Computed values

formula, space group, expt., method, result
OsF6, R-3, "OsF6 (cubic, Im-3m): density = 4.1 g/cm³ (298 K)", r2SCAN+D3(BJ), calculated density 5.317 g/cc; average nearest-neighbor distance ⟨dNN⟩ 1.840 Å; lattice parameter a 4.929 Å; c 13.55 Å; mean distance between the osmium site and the 6 closest atoms 1.840 Å
HgO4W, Cmcm, "HgO4W (monoclinic, C2/c): density = 9.212 g/cm³", HSE06, calculated density 9.207 g/cc; average nearest-neighbor distance ⟨dNN⟩ 1.973 Å; lattice parameter a 3.763 Å; unit-cell parameter b 15.78 Å; c 5.450 Å; shortest W–X distance (X any atom) 1.881 Å
NbO8P2Rb, C2/m, -, HSE06, calculated density 3.120 g/cc; average nearest-neighbor distance ⟨dNN⟩ 1.681 Å; lattice parameter a 8.768 Å; unit-cell parameter b 5.220 Å; c 8.572 Å; β angle of the conventional unit cell 92.28 deg
Al2Li2S6Si, Cc, -, HSE06, calculated density 2.106 g/cc; average nearest-neighbor distance ⟨dNN⟩ 2.235 Å; lattice parameter a 11.62 Å; unit-cell parameter b 7.122 Å; c 11.56 Å; β angle of the conventional unit cell 108.1 deg
Co4HfZr, P-3m1, -, r2SCAN, calculated density 10.14 g/cc; average nearest-neighbor distance ⟨dNN⟩ 2.570 Å; lattice parameter a 4.872 Å; c 8.056 Å; mean distance between the cobalt site and the 6 closest atoms 2.450 Å
UPtGa, P-62m, a = 7.063 Å (Fe2P type), PBEsol, calculated density 14.86 g/cc; average nearest-neighbor distance ⟨dNN⟩ 2.733 Å; lattice parameter a 6.898 Å; c 4.091 Å; mean distance between the platinum site and the 9 closest atoms 2.795 Å
Ru4Ta3Zn, R-3m, -, r2SCAN, calculated density 13.94 g/cc; average nearest-neighbor distance ⟨dNN⟩ 2.662 Å; lattice parameter a 4.395 Å; c 21.63 Å; average first-shell bond length around the Ta site 2.833 Å
PdPtSi2, P4/mmm, -, PBEsol, calculated density 10.62 g/cc; average nearest-neighbor distance ⟨dNN⟩ 2.629 Å; lattice parameter a 4.261 Å; c 3.082 Å; shortest Pt–X distance (X any atom) 2.629 Å
S8Sn2WZr, C2/m, -, r2SCAN, calculated density 4.518 g/cc; average nearest-neighbor distance ⟨dNN⟩ 2.482 Å; lattice parameter a 12.68 Å; unit-cell parameter b 7.438 Å; c 7.156 Å; β angle of the conventional unit cell 123.1 deg
Br4C, Cmc21, Br4C (C2/c): density = 3.42 g/cm³, HSE06+D3, calculated density 3.177 g/cc; average nearest-neighbor distance ⟨dNN⟩ 1.929 Å; lattice parameter a 10.51 Å; unit-cell parameter b 10.44 Å; c 6.318 Å; average first-shell bond length around the Br site 1.930 Å
NaLiRaSnS4, I-4, -, HSE06, calculated density 4.028 g/cc; average nearest-neighbor distance ⟨dNN⟩ 2.571 Å; lattice parameter a 7.029 Å; c 8.392 Å; mean distance between the sulfur site and the 3 closest atoms 2.560 Å
CaCuOS, P4/nmm, -, r2SCAN, calculated density 3.438 g/cc; average nearest-neighbor distance ⟨dNN⟩ 2.245 Å; lattice parameter a 3.697 Å; c 10.72 Å; mean distance between the sulfur site and the 5 closest atoms 2.569 Å